Calculated properties

amorphous-phase Ga2O3, Ga atom (bonded to 5 O; 3.71 Å from the defect) at interstitial H (charge -1; as H on metal; nearest metals Ga at 1.5 Å, Ga at 3.0 Å, Ga at 3.1 Å, Ga at 3.1 Å and Ga at 3.2 Å); HSE06 on r²SCAN geometries (remark: such values missed their lab check; a learned potential made the glass; usually not the lowest form at this charge); C_Q(⁷¹Ga): 14.3 MHz
gas-phase dissociative electron attachment e⁻ + GeH2(OMe2) → GeH(OMe2) + H⁻; r²SCAN-D4//ωB97X-D3(BJ) (remark: not checked against measurements); thermodynamic energy threshold E_thr at 0 K: 2.25 eV
Al in place of one Ru atom 2.2 Å below the Ru/Si-terminated CsCl-type RuSi(110) surface; BEEF-vdW on rescaled rev-vdW-DF2 geometries (remark: the same calculation in rev-vdW-DF2 missed its lab check on pure metals); Al_Ru defect formation energy with chemical potentials from solid Al and solid Ru: 1.63 eV; ΔE_seg (this site minus the equivalent site at 4.2 Å depth): -0.72 eV
the gas-phase reaction AsBr3 + H2O → AsBr2(OH) + HBr; PBE0-D3(BJ) (remark: not checked against measurements); reaction enthalpy ΔH_r at T = 298 K: 37.0 kJ mol⁻¹; reaction entropy change at 298 K, 1 bar: 6 J/(mol K)
amorphous TiO2 with 4.1 OH per nm², reaction O-H* + SiMe2(NMe2)2 → O-SiMe2(NMe2)* + HNMe2 (SiMe2(NMe2)2 = bis(dimethylamino)dimethylsilane), 1.46 nm² cell, gas at 10 Pa; transition-state theory on r²SCAN+rVV10 (remark: this method missed its lab check on sticking probabilities; one patch of a glass that a learned potential made; the saddle may be that of another motion); Arrhenius activation energy of the reaction from the adsorbed state at 250 °C: 0.42 eV; log10 of the pre-exponential factor for the reaction from the adsorbed state in s⁻¹ at 250 °C: 11.4; lg(k/s⁻¹) for the reaction starting from the adsorbed state, 250 °C: 7.4; base-10 logarithm of the reverse rate coefficient in s⁻¹ at 250 °C: -1.2; base-10 logarithm of the reactive sticking coefficient, 250 °C: -1.5
thermal ALD of Ir on Ir(111) using Ir(acac)3 and H2, doses: 10 Pa for 2 s then 100 Pa for 10 s, with 5 s purges, acac: acetylacetonate; a mean-field microkinetic model on rev-vdW-DF2 (worse than guessing on published processes) (remark: this model missed its lab check; the model has no sink for the precursor's carbon, so any that stays limits growth; no growth of Ir, with solid C favoured; that may be false, as this functional puts deposition too far uphill); net Ir growth per cycle at 200 °C: 0.068 atoms/nm²
p(2×2)-reconstructed Si(100) slab (initially adsorbate-free, tilted dimers) with HF added at an areal density of 6.8 nm⁻², recoil ejection of F from the surface, F recoil perpendicular to and away from the surface, outermost site, 1 F–Si surface bond, cell area 1.18 nm², 0 K; r²SCAN molecular dynamics (remark: this method missed its lab check on differences between elements' cohesive energies); recoil ejection threshold: 8.40 eV; minimum recoil energy for ejection over the removal energy at frozen geometry: 1.25
the aqueous cleavage of the Si-O bond of SiF3-OSi(OH)F2 (a cluster model of SiO2) by HF2⁻, 3 further explicit waters, etchant at 1 mol/L, associative path; ωB97M-V/C-PCM//B3LYP-D4 (remark: this method missed its lab check); ΔG of the product complex vs. separated reactants (25 °C): -58.3 kJ mol⁻¹